Relaxed structures from a DFT study of a Si vacancy near the interface of SiO2 on the polar faces of 4H-SiC (model 3)

They can include metastable forms and reference structures, such as a clean host or a free molecule. Learned potentials proposed many of the starting structures, and made any amorphous part.

A periodic cell (C91H8O62Si118, charge +1, net moment 1 μB), relaxed in r2SCAN:
279
Lattice="11.0972 0 0 -0.4268 11.089 0 -0.2774 0.1456 26.3739" pbc="T T T"
C 4.121 4.497 0.592
C 3.27 7.486 0.578
C 0.033 0.052 0.738
C 8.028 0.788 0.66
C 5.026 1.526 0.686
C 1.956 2.179 0.738
C 10.126 3.011 0.718
C 7.133 3.764 0.664
C 1.151 5.219 0.732
C 6.309 6.709 0.748
C 5.505 9.646 0.665
C 9.294 5.967 0.781
C 0.329 8.173 0.778
C 8.505 8.981 0.807
C 2.411 10.413 0.828
Si 3.714 2.755 1.219
Si 2.864 5.74 1.249
Si 9.765 1.262 1.262
Si 6.735 2.028 1.293
Si 0.72 3.499 1.324
Si 8.844 4.243 1.307
Si 5.847 4.981 1.287
Si 8.024 7.204 1.33
Si 5.008 7.941 1.285
Si 4.187 10.885 1.267
Si -0.109 6.456 1.353
Si 2.024 8.656 1.361
Si 10.223 9.445 1.393
Si 7.169 10.185 1.355
Si 1.616 0.542 1.611
C 9.726 1.275 3.192
C 6.724 2.02 3.188
C 3.719 2.759 3.154
C 0.744 3.495 3.22
C 8.851 4.235 3.207
C 5.857 4.978 3.184
C 2.881 5.728 3.167
C -0.1 6.458 3.24
C 8.014 7.214 3.221
C 5.007 7.94 3.187
C 7.163 10.161 3.231
C 4.165 10.887 3.187
C 2.036 8.665 3.25
C 10.173 9.424 3.274
C 1.61 0.542 3.402
Si 6.297 0.296 3.832
Si 8.436 2.507 3.826
Si 5.433 3.254 3.805
Si 2.455 4 3.817
Si 10.56 4.736 3.848
Si 7.573 5.474 3.824
Si 4.58 6.214 3.814
Si 6.72 8.431 3.837
Si 3.74 9.167 3.848
Si 3.34 1.046 3.874
Si 0.306 1.791 3.898
Si 1.608 6.943 3.859
Si 9.723 7.695 3.869
Si 0.764 9.884 3.936
Si 8.876 10.651 3.864
C 6.298 0.285 5.731
C 8.435 2.509 5.732
C 5.439 3.253 5.713
C 2.46 3.997 5.726
C 10.573 4.737 5.749
C 7.576 5.474 5.729
C 4.58 6.218 5.72
C 6.721 8.424 5.736
C 3.738 9.169 5.747
C 3.328 1.042 5.764
C 0.319 1.784 5.781
C 1.61 6.948 5.755
C 9.719 7.692 5.763
C 0.76 9.897 5.812
C 8.869 10.645 5.76
Si 6.726 2.029 6.338
Si 5.874 4.97 6.335
Si 1.61 0.549 6.402
Si 9.713 1.28 6.381
Si 3.738 2.768 6.364
Si 0.755 3.508 6.383
Si 8.847 4.234 6.352
Si 2.884 5.716 6.37
Si -0.096 6.463 6.386
Si 8.009 7.199 6.364
Si 5.015 7.935 6.366
Si 2.041 8.665 6.406
Si 10.144 9.412 6.41
Si 7.158 10.145 6.366
Si 4.17 10.889 6.378
C 6.665 1.818 8.181
C 3.724 2.767 8.247
C 9.058 4.305 8.198
C 5.707 5.129 8.186
C 8.017 7.208 8.249
C 1.604 0.549 8.297
C 9.72 1.273 8.257
C 0.769 3.509 8.274
C 2.869 5.728 8.262
C -0.079 6.486 8.277
C 5.003 7.941 8.256
C 2.035 8.671 8.296
C 10.148 9.418 8.303
C 7.16 10.126 8.255
C 4.149 10.876 8.259
Si 10.992 0.051 8.937
Si 8.031 0.769 8.877
Si 4.978 1.528 8.886
Si 2.038 2.271 8.928
Si 10.154 2.978 8.895
Si 4.127 4.468 8.909
Si 1.17 5.234 8.923
Si 9.304 6.001 8.901
Si 6.326 6.733 8.889
Si 3.306 7.436 8.929
Si 8.453 8.913 8.93
Si 5.447 9.664 8.891
Si 2.451 10.394 8.922
Si 0.335 8.2 8.953
C 8.012 0.757 10.735
C -0.114 0.063 10.847
C 4.979 1.529 10.754
C 2.044 2.285 10.832
C 10.159 2.983 10.759
C 7.162 3.757 10.768
C 4.129 4.488 10.785
C 1.17 5.242 10.819
C 9.324 5.998 10.771
C 6.318 6.732 10.751
C 3.297 7.433 10.836
C 8.458 8.904 10.839
C 5.441 9.654 10.772
C 2.451 10.404 10.814
C 0.337 8.212 10.871
Si 6.715 2.003 11.238
Si 8.9 4.255 11.28
Si 5.857 5.003 11.274
Si 9.669 1.289 11.442
Si 0.743 3.514 11.425
Si 5.018 7.927 11.402
Si 7.155 10.133 11.398
Si 4.164 10.889 11.4
Si 1.605 0.557 11.452
Si 3.755 2.777 11.482
Si 2.864 5.706 11.488
Si -0.084 6.486 11.479
Si 8.025 7.165 11.454
Si 2.048 8.7 11.503
Si 10.15 9.438 11.53
C 6.717 2.009 13.059
C 8.904 4.26 13.11
C 5.858 4.992 13.099
C 1.606 0.593 13.331
C 0.709 3.522 13.3
C 5.028 7.889 13.27
C 7.141 10.114 13.267
C 4.19 10.89 13.278
C 9.613 1.303 13.359
C 2.865 5.682 13.442
C -0.062 6.493 13.395
C 8.027 7.116 13.373
C 2.081 8.729 13.432
C 3.792 2.786 13.452
C 10.154 9.465 13.489
Si 6.325 0.344 13.765
Si 8.281 2.661 13.844
Si 3.36 1.029 13.93
Si 0.239 1.799 13.856
Si 5.649 3.307 13.874
Si 10.51 4.763 13.89
Si 7.535 5.269 13.87
Si 4.635 6.144 13.865
Si 6.738 8.359 13.858
Si 1.653 7.005 14.048
Si 9.715 7.689 14.033
Si 3.853 9.169 13.973
Si 8.777 10.666 14.012
Si 2.387 3.92 14.055
Si 0.807 9.999 14.082
C 7.161 3.733 15.091
O 6.457 0.59 15.375
O 3.425 0.849 15.549
O 0.091 1.869 15.466
O 10.182 4.814 15.514
O 4.873 5.932 15.47
H 9.699 7.654 15.515
O 6.7 8.26 15.481
O 4.221 9.155 15.6
O 8.451 10.683 15.642
O 2.049 3.64 15.683
O 1.79 7.218 15.677
O 1.016 10.25 15.723
H 7.165 3.724 16.176
Si 1.013 2.651 16.536
Si 5.54 8.754 16.504
Si 7.102 11.122 16.457
Si 2.403 0.171 16.608
Si 10.499 4.884 17.102
Si 4.713 6.041 17.072
Si 1.867 6.755 17.23
O 1.708 1.451 17.349
O 6.28 9.973 17.275
O 7.904 1.219 17.464
O -0.001 3.437 17.519
O 0.577 5.884 17.466
O 3.175 5.855 17.472
O 5.198 7.535 17.506
O 5.519 4.862 17.798
O 2.733 10.528 17.816
O 9.314 5.494 18.025
O 1.84 7.838 18.427
Si 7.606 1.673 18.967
O 7.045 3.185 19.021
Si 5.727 4.102 19.21
Si 9.626 6.265 19.448
O 10.513 7.642 19.421
Si 2.59 10.526 19.432
O 4.47 3.168 19.621
O 6.537 0.68 19.69
Si 0.913 8.214 19.719
O 9.005 1.609 19.781
O 1.163 9.824 19.833
O 3.842 9.611 19.921
O 8.18 6.67 20.024
O 3.073 0.933 20.066
O 5.974 5.219 20.349
O 10.429 5.164 20.346
O 5.886 7.872 20.517
Si 3.854 2.177 20.76
Si 6.772 6.551 20.796
Si 4.783 8.933 21.048
O 1.358 7.618 21.17
Si 6.286 0.6 21.304
Si 9.059 1.692 21.389
O 5.037 1.548 21.675
O 2.927 3.047 21.751
O 9.417 3.188 21.837
Si 10.362 4.493 21.815
O 5.585 10.16 21.762
O 10.135 0.659 22
O 7.614 1.23 21.988
O 2.802 5.697 22.093
O 3.817 8.129 22.055
Si 2.471 7.273 22.294
O 0.698 4.139 22.445
O 7.104 6.383 22.379
Si 2.3 4.25 22.618
O 9.653 5.575 22.764
O 8.734 9.635 23.251
Si 8.265 5.996 23.424
Si 9.5 11.053 23.434
O 2.011 7.593 23.857
O -0.128 11.008 24.109
O 2.711 4.185 24.204
O 8.667 7.274 24.313
Si 8.056 8.736 24.414
O 9.037 0.83 24.464
O 7.794 4.9 24.491
O 6.449 8.612 24.521
O 5.29 4.145 24.597
O 7.136 2.426 24.657
O 3.954 9.118 24.683
O 5.962 11.101 24.657
O 4.082 6.411 24.755
Si 3.166 7.733 25.037
Si 3.921 4.826 25.092
Si 7.595 0.989 25.176
Si 6.766 3.879 25.18
Si 5.384 9.673 25.178
Si 0.815 0.389 25.552
O 1.365 1.963 25.7
O 8.54 9.436 25.785
O 1.746 10.554 25.784
H 4.757 1.654 25.96
H 9.882 3.181 25.993
H 0.82 5.357 26.007
H 6.051 6.854 26.026
H 9.049 6.129 26.066
H 0.049 8.33 26.054

A periodic cell (C91H8O62Si118, charge -1, net moment 1 μB), relaxed in r2SCAN:
279
Lattice="11.0972 0 0 -0.4268 11.089 0 -0.2774 0.1456 26.3739" pbc="T T T"
C 4.12 4.498 0.598
C 3.269 7.486 0.581
C 0.034 0.054 0.741
C 8.028 0.79 0.665
C 5.026 1.527 0.691
C 1.956 2.185 0.745
C 10.125 3.013 0.722
C 7.132 3.766 0.67
C 1.15 5.222 0.735
C 5.506 9.646 0.668
C 9.294 5.968 0.784
C 6.309 6.71 0.751
C 0.329 8.175 0.783
C 8.507 8.984 0.814
C 2.411 10.411 0.832
Si 3.713 2.753 1.233
Si 9.768 1.265 1.274
Si 6.733 2.029 1.309
Si 0.723 3.498 1.331
Si 8.845 4.244 1.32
Si 5.847 4.983 1.303
Si 2.861 5.74 1.262
Si 8.026 7.204 1.341
Si 5.01 7.942 1.297
Si 4.185 10.886 1.278
Si -0.108 6.457 1.363
Si 2.025 8.659 1.371
Si 10.226 9.447 1.405
Si 7.171 10.185 1.367
Si 1.622 0.545 1.616
C 9.726 1.276 3.195
C 6.724 2.022 3.192
C 3.72 2.761 3.157
C 0.745 3.498 3.22
C 8.851 4.236 3.21
C 5.856 4.98 3.187
C 2.881 5.73 3.168
C -0.1 6.46 3.242
C 8.013 7.216 3.223
C 5.007 7.942 3.188
C 7.163 10.162 3.233
C 4.165 10.888 3.189
C 2.037 8.666 3.253
C 10.174 9.425 3.278
C 1.611 0.543 3.403
Si 6.298 0.298 3.849
Si 8.434 2.509 3.841
Si 5.435 3.256 3.824
Si 2.456 4.001 3.827
Si 7.572 5.473 3.841
Si 4.58 6.215 3.831
Si 6.721 8.432 3.849
Si 3.342 1.048 3.884
Si 0.308 1.793 3.906
Si 10.563 4.736 3.857
Si 1.608 6.943 3.87
Si 9.723 7.695 3.879
Si 3.741 9.169 3.86
Si 0.765 9.885 3.944
Si 8.876 10.653 3.873
C 6.299 0.293 5.731
C 8.433 2.511 5.734
C 5.441 3.254 5.715
C 2.462 3.999 5.727
C 10.574 4.739 5.744
C 7.574 5.473 5.732
C 4.585 6.215 5.718
C 6.721 8.426 5.739
C 3.328 1.044 5.767
C 0.318 1.787 5.782
C 1.61 6.95 5.758
C 9.717 7.693 5.766
C 3.739 9.172 5.751
C 0.76 9.9 5.814
C 8.867 10.647 5.762
Si 1.611 0.553 6.407
Si 9.709 1.286 6.389
Si 6.722 2.035 6.381
Si 3.744 2.774 6.373
Si 0.757 3.514 6.388
Si 8.85 4.239 6.362
Si 5.872 4.97 6.377
Si 2.89 5.719 6.379
Si -0.097 6.463 6.392
Si 8.005 7.195 6.373
Si 5.013 7.931 6.375
Si 2.042 8.668 6.411
Si 10.141 9.414 6.414
Si 7.152 10.15 6.376
Si 4.174 10.895 6.388
C 6.683 1.884 8.204
C 3.731 2.768 8.248
C 9.068 4.304 8.189
C 5.759 5.076 8.206
C 1.604 0.55 8.298
C 9.718 1.274 8.259
C 0.775 3.506 8.275
C 2.869 5.722 8.267
C -0.084 6.487 8.279
C 8.014 7.202 8.252
C 5.01 7.942 8.261
C 2.036 8.673 8.297
C 10.146 9.417 8.303
C 7.163 10.131 8.26
C 4.149 10.887 8.266
Si 10.988 0.055 8.93
Si 8.003 0.796 8.867
Si 5.012 1.546 8.872
Si 2.05 2.279 8.918
Si 10.153 2.987 8.886
Si 4.163 4.481 8.889
Si 1.175 5.238 8.912
Si 9.299 5.993 8.891
Si 6.313 6.695 8.874
Si 3.31 7.433 8.918
Si 0.335 8.198 8.945
Si 8.441 8.911 8.92
Si 5.444 9.664 8.882
Si 2.458 10.398 8.915
C 8.008 0.762 10.736
C 6.317 6.724 10.749
C -0.113 0.062 10.843
C 4.987 1.531 10.755
C 2.046 2.285 10.829
C 10.156 2.986 10.758
C 7.165 3.757 10.767
C 4.137 4.488 10.78
C 1.172 5.241 10.814
C 9.321 5.992 10.769
C 3.299 7.433 10.833
C 8.456 8.904 10.836
C 5.442 9.653 10.77
C 2.454 10.403 10.813
C 0.338 8.21 10.868
Si 6.725 2.035 11.235
Si 8.87 4.244 11.271
Si 5.882 4.977 11.264
Si 1.607 0.558 11.439
Si 9.664 1.291 11.425
Si 0.74 3.513 11.411
Si 8.021 7.158 11.435
Si 5.025 7.921 11.388
Si 7.155 10.14 11.385
Si 4.171 10.895 11.387
Si 3.764 2.779 11.462
Si 2.872 5.699 11.47
Si -0.088 6.479 11.462
Si 2.051 8.696 11.491
Si 10.148 9.437 11.514
C 6.716 1.999 13.072
C 8.911 4.26 13.117
C 5.854 4.993 13.106
C 1.607 0.591 13.326
C 0.712 3.521 13.296
C 5.027 7.888 13.267
C 7.14 10.113 13.264
C 4.189 10.886 13.276
C 9.614 1.302 13.354
C 3.792 2.785 13.449
C 2.865 5.681 13.438
C -0.062 6.492 13.386
C 8.027 7.115 13.366
C 2.081 8.725 13.434
C 10.154 9.463 13.484
Si 6.324 0.343 13.761
Si 0.239 1.798 13.842
Si 8.28 2.66 13.841
Si 6.74 8.357 13.844
Si 3.363 1.03 13.915
Si 5.652 3.305 13.87
Si 10.512 4.762 13.878
Si 7.535 5.266 13.864
Si 4.636 6.141 13.853
Si 2.392 3.919 14.04
Si 1.65 6.997 14.034
Si 9.714 7.685 14.017
Si 3.855 9.166 13.963
Si 8.777 10.666 13.997
Si 0.806 9.996 14.068
C 7.164 3.732 15.096
O 6.44 0.559 15.385
O 3.424 0.852 15.544
O 0.097 1.864 15.459
O 10.222 4.833 15.519
O 4.85 5.949 15.474
H 9.702 7.652 15.502
O 6.703 8.26 15.474
O 4.218 9.146 15.604
O 8.456 10.683 15.638
O 2.052 3.643 15.684
O 1.766 7.191 15.679
O 1.015 10.245 15.722
H 7.171 3.724 16.182
Si 7.102 11.107 16.445
Si 1.018 2.649 16.521
Si 5.545 8.751 16.492
Si 2.401 0.172 16.592
Si 10.518 4.881 17.101
Si 4.712 6.051 17.067
Si 1.866 6.751 17.229
O 1.708 1.449 17.346
O 6.292 9.958 17.283
O 7.901 1.204 17.464
O 0.004 3.427 17.519
O 0.592 5.868 17.526
O 3.181 5.87 17.5
O 5.21 7.537 17.512
O 5.517 4.866 17.798
O 2.731 10.535 17.812
O 9.324 5.488 18.025
O 1.835 7.855 18.416
Si 7.602 1.665 18.958
O 7.042 3.179 19.021
Si 5.729 4.105 19.202
Si 9.634 6.265 19.441
O 10.514 7.647 19.429
Si 2.589 10.531 19.421
O 4.472 3.174 19.627
O 6.529 0.681 19.691
Si 0.918 8.218 19.714
O 8.997 1.6 19.781
O 1.164 9.83 19.836
O 3.84 9.616 19.921
O 8.185 6.673 20.013
O 3.073 0.936 20.066
O 5.982 5.22 20.345
O 10.429 5.171 20.356
O 5.893 7.876 20.508
Si 3.852 2.181 20.76
Si 6.779 6.554 20.787
Si 4.785 8.933 21.04
O 1.367 7.624 21.166
Si 6.282 0.601 21.304
Si 9.056 1.686 21.388
O 5.031 1.548 21.678
O 2.923 3.049 21.752
O 9.418 3.185 21.827
Si 10.36 4.492 21.819
O 5.584 10.16 21.757
O 10.129 0.655 22.002
O 7.607 1.234 21.985
O 3.825 8.119 22.044
O 2.795 5.695 22.089
Si 2.474 7.274 22.297
O 0.697 4.136 22.446
O 7.11 6.388 22.368
Si 2.299 4.251 22.627
O 9.646 5.563 22.774
O 8.738 9.637 23.252
Si 8.257 5.997 23.429
Si 9.5 11.057 23.446
O 2.017 7.599 23.854
O -0.128 11.019 24.112
O 2.71 4.186 24.206
O 8.668 7.28 24.302
Si 8.056 8.742 24.42
O 9.027 0.835 24.458
O 7.77 4.907 24.487
O 6.45 8.618 24.513
O 5.281 4.138 24.601
O 7.138 2.43 24.657
O 4.074 6.407 24.748
O 3.961 9.112 24.677
O 5.961 11.103 24.657
Si 3.918 4.824 25.11
Si 3.167 7.734 25.051
Si 7.59 0.994 25.191
Si 6.758 3.877 25.196
Si 5.385 9.675 25.191
Si 0.82 0.391 25.564
O 1.362 1.965 25.695
O 8.539 9.439 25.785
O 1.744 10.546 25.779
H 4.755 1.656 25.966
H 9.88 3.182 25.997
H 0.818 5.362 26.01
H 6.052 6.853 26.03
H 9.052 6.126 26.07
H 0.051 8.333 26.059

A periodic cell (C91H8O62Si118, net moment 2 μB), relaxed in r2SCAN:
279
Lattice="11.0972 0 0 -0.4268 11.089 0 -0.2774 0.1456 26.3739" pbc="T T T"
C 4.119 4.497 0.598
C 3.269 7.486 0.582
C 0.034 0.054 0.742
C 8.028 0.789 0.665
C 5.026 1.527 0.691
C 1.955 2.185 0.746
C 10.125 3.013 0.722
C 7.132 3.766 0.67
C 1.15 5.222 0.736
C 5.505 9.646 0.668
C 9.293 5.967 0.786
C 6.309 6.71 0.752
C 0.329 8.174 0.784
C 8.506 8.983 0.814
C 2.411 10.411 0.834
Si 3.712 2.753 1.228
Si 9.768 1.264 1.268
Si 6.734 2.028 1.302
Si 0.722 3.499 1.329
Si 8.845 4.243 1.315
Si 5.846 4.982 1.297
Si 2.861 5.74 1.257
Si 8.025 7.204 1.337
Si 5.008 7.942 1.292
Si 4.185 10.885 1.274
Si -0.109 6.457 1.36
Si 2.025 8.658 1.367
Si 10.225 9.447 1.4
Si 7.17 10.185 1.362
Si 1.621 0.545 1.614
C 9.726 1.276 3.196
C 6.724 2.021 3.193
C 3.719 2.761 3.159
C 0.743 3.498 3.223
C 8.851 4.236 3.21
C 5.856 4.98 3.188
C 2.88 5.73 3.17
C -0.101 6.459 3.245
C 8.013 7.215 3.224
C 5.006 7.941 3.189
C 7.162 10.162 3.234
C 4.165 10.888 3.19
C 2.035 8.665 3.254
C 10.173 9.425 3.278
C 1.611 0.543 3.404
Si 6.297 0.297 3.84
Si 8.436 2.509 3.833
Si 5.434 3.256 3.814
Si 2.455 4.001 3.823
Si 7.573 5.474 3.833
Si 4.579 6.215 3.823
Si 6.72 8.431 3.843
Si 3.341 1.048 3.88
Si 0.308 1.793 3.902
Si 10.561 4.735 3.855
Si 1.607 6.943 3.865
Si 9.722 7.695 3.874
Si 3.739 9.168 3.854
Si 0.764 9.885 3.94
Si 8.876 10.652 3.868
C 6.298 0.289 5.734
C 8.434 2.51 5.735
C 5.441 3.255 5.718
C 2.46 3.999 5.728
C 7.574 5.473 5.734
C 4.582 6.218 5.721
C 6.719 8.425 5.738
C 3.737 9.172 5.75
C 3.327 1.045 5.767
C 0.318 1.787 5.782
C 10.57 4.738 5.752
C 1.608 6.95 5.758
C 9.716 7.694 5.766
C 0.759 9.9 5.814
C 8.867 10.646 5.761
Si 6.724 2.03 6.348
Si 5.87 4.976 6.35
Si 1.609 0.552 6.403
Si 9.711 1.283 6.384
Si 3.74 2.773 6.368
Si 0.756 3.513 6.386
Si 8.847 4.237 6.362
Si 2.884 5.72 6.374
Si -0.099 6.464 6.389
Si 8.005 7.198 6.368
Si 5.011 7.936 6.369
Si 2.039 8.668 6.407
Si 10.141 9.413 6.411
Si 7.155 10.145 6.369
Si 4.169 10.893 6.381
C 6.673 1.825 8.19
C 3.73 2.77 8.249
C 9.051 4.297 8.206
C 5.721 5.117 8.197
C 1.605 0.551 8.298
C 9.721 1.273 8.259
C 0.774 3.507 8.275
C 2.865 5.727 8.265
C -0.086 6.487 8.279
C 8.015 7.202 8.251
C 5.005 7.947 8.258
C 2.034 8.674 8.297
C 10.146 9.418 8.303
C 7.162 10.123 8.257
C 4.148 10.883 8.262
Si 10.992 0.053 8.932
Si 8.026 0.766 8.871
Si 4.983 1.533 8.88
Si 2.044 2.277 8.921
Si 10.158 2.984 8.888
Si 4.131 4.481 8.898
Si 1.17 5.239 8.915
Si 9.3 5.997 8.894
Si 6.315 6.729 8.879
Si 3.305 7.438 8.921
Si 0.333 8.199 8.947
Si 8.447 8.909 8.923
Si 5.443 9.665 8.884
Si 2.452 10.396 8.917
C 8.013 0.757 10.734
C 6.318 6.732 10.748
C -0.113 0.063 10.845
C 4.982 1.53 10.754
C 2.046 2.286 10.83
C 10.16 2.984 10.758
C 7.164 3.758 10.775
C 4.13 4.489 10.782
C 1.171 5.243 10.816
C 9.323 5.997 10.77
C 3.298 7.434 10.834
C 8.457 8.904 10.838
C 5.442 9.655 10.77
C 2.452 10.405 10.812
C 0.338 8.213 10.869
Si 6.719 2.005 11.233
Si 8.9 4.253 11.274
Si 5.86 5.001 11.266
Si 1.606 0.558 11.444
Si 9.67 1.29 11.433
Si 0.744 3.514 11.417
Si 8.024 7.162 11.445
Si 5.02 7.927 11.393
Si 7.156 10.134 11.39
Si 4.166 10.891 11.393
Si 3.758 2.779 11.473
Si 2.865 5.705 11.478
Si -0.084 6.484 11.47
Si 2.049 8.699 11.496
Si 10.15 9.438 11.521
C 6.718 2.008 13.059
C 8.907 4.261 13.11
C 5.857 4.993 13.097
C 1.607 0.594 13.328
C 0.711 3.523 13.298
C 5.028 7.89 13.268
C 7.141 10.115 13.264
C 4.19 10.89 13.276
C 9.614 1.304 13.356
C 2.865 5.683 13.44
C -0.061 6.494 13.391
C 8.027 7.117 13.37
C 2.081 8.729 13.431
C 3.793 2.787 13.45
C 10.155 9.465 13.487
Si 6.325 0.344 13.759
Si 0.24 1.8 13.848
Si 8.283 2.662 13.84
Si 3.362 1.03 13.922
Si 5.651 3.307 13.869
Si 10.512 4.764 13.883
Si 7.536 5.269 13.864
Si 4.636 6.145 13.856
Si 6.739 8.359 13.85
Si 2.39 3.921 14.048
Si 1.653 7.004 14.04
Si 9.715 7.688 14.025
Si 3.853 9.169 13.966
Si 8.778 10.667 14.004
Si 0.807 9.999 14.075
C 7.162 3.732 15.088
O 6.452 0.585 15.374
O 3.426 0.851 15.546
O 0.094 1.868 15.462
O 10.195 4.822 15.514
O 4.87 5.937 15.468
H 9.701 7.654 15.508
O 6.701 8.263 15.477
O 4.219 9.153 15.599
O 8.452 10.685 15.639
O 2.051 3.642 15.682
O 1.781 7.211 15.676
O 1.016 10.248 15.721
H 7.166 3.725 16.174
Si 7.101 11.12 16.449
Si 1.015 2.651 16.528
Si 5.541 8.755 16.496
Si 2.403 0.172 16.6
Si 10.507 4.884 17.099
Si 4.715 6.046 17.066
Si 1.868 6.755 17.227
O 1.708 1.451 17.346
O 6.282 9.972 17.274
O 7.903 1.214 17.463
O 0.002 3.434 17.517
O 0.584 5.878 17.486
O 3.179 5.861 17.477
O 5.202 7.537 17.505
O 5.519 4.866 17.797
O 2.733 10.532 17.813
O 9.32 5.492 18.025
O 1.841 7.844 18.422
Si 7.605 1.67 18.963
O 7.044 3.184 19.02
Si 5.729 4.105 19.207
Si 9.631 6.266 19.445
O 10.516 7.644 19.423
Si 2.59 10.53 19.426
O 4.471 3.174 19.624
O 6.534 0.681 19.69
Si 0.919 8.215 19.716
O 9.001 1.605 19.782
O 1.165 9.827 19.832
O 3.842 9.615 19.92
O 8.183 6.675 20.017
O 3.073 0.937 20.064
O 5.98 5.221 20.347
O 10.427 5.168 20.352
O 5.89 7.876 20.51
Si 3.853 2.181 20.76
Si 6.776 6.555 20.792
Si 4.785 8.934 21.044
O 1.365 7.621 21.168
Si 6.284 0.602 21.303
Si 9.058 1.689 21.389
O 5.034 1.549 21.675
O 2.925 3.049 21.752
O 9.418 3.186 21.831
Si 10.36 4.493 21.819
O 5.585 10.161 21.759
O 10.132 0.656 22.002
O 7.61 1.234 21.985
O 3.822 8.125 22.048
O 2.8 5.696 22.091
Si 2.474 7.273 22.297
O 0.697 4.14 22.445
O 7.108 6.39 22.373
Si 2.3 4.252 22.624
O 9.647 5.568 22.771
O 8.738 9.636 23.254
Si 8.259 5.998 23.429
Si 9.501 11.056 23.442
O 2.016 7.596 23.856
O -0.126 11.017 24.111
O 2.709 4.187 24.206
O 8.669 7.278 24.309
Si 8.058 8.74 24.42
O 9.031 0.832 24.462
O 7.777 4.907 24.491
O 6.451 8.617 24.518
O 5.283 4.138 24.602
O 7.14 2.43 24.659
O 3.959 9.114 24.68
O 5.961 11.103 24.659
O 4.078 6.408 24.753
Si 3.167 7.734 25.047
Si 3.918 4.825 25.104
Si 7.593 0.992 25.186
Si 6.761 3.879 25.191
Si 5.384 9.675 25.187
Si 0.82 0.392 25.559
O 1.361 1.966 25.699
O 8.54 9.439 25.788
O 1.744 10.547 25.782
H 4.756 1.656 25.966
H 9.881 3.182 25.998
H 0.817 5.361 26.011
H 6.051 6.854 26.031
H 9.051 6.127 26.071
H 0.05 8.33 26.06
